At the r²SCAN ΔSCF on r²SCAN+rVV10 geometries level, a surface Ag atom (bonded to 9 Ag, and to N of the adsorbate; level with the adsorbate-free surface's top heavy atom; one of 2 alike) beside the adsorbed product of the step N2H4 → NHNH2* + H* (N2H4 dissociates at a bond to H) on bare Ag(111) slab (coverage 0.87 per nm²) (remark: the product may have lower forms) shows a binding energy of the Ag 3d5/2 photoemission line (zero at the Fermi level, calibrated using one measured line) of 368.05 eV, a ΔBE(Ag 3d5/2) vs. the substrate peak of -0.26 eV, an Ag 3d5/2 initial-state shift vs. the substrate line of -0.34 eV and a final-state contribution to the Ag 3d5/2 core-level shift relative to the substrate peak of 0.08 eV.